Simulation summary

MS0 predicts that SnLiNaO3 (C2) (remark: doubtful: it includes the strain energy of another functional's geometry) has an energy relative to the composition-weighted average of Na2SnO3 and Li2SnO3 in their C2/c forms of 45.58 meV/atom.

MS0 predicts that Na3LiSn2O6 (P1) (remark: doubtful: it includes the strain energy of another functional's geometry) has an energy relative to the composition-weighted average of Na2SnO3 and Li2SnO3 in their C2/c forms of 18.95 meV/atom.